DFT results

formula, space group, method, magnetic moment [μ_B/atom]
Mg2SnSe4, I-4, HSEsol, 0.0
Li₂MgS₂, No. 186, r2SCANh, 0.0
Ra₁₁VO₁₃, No. 123, r2SCAN+U, 0.0
CsLiPtSe₃, No. 194, vdW-DF-cx, 0.0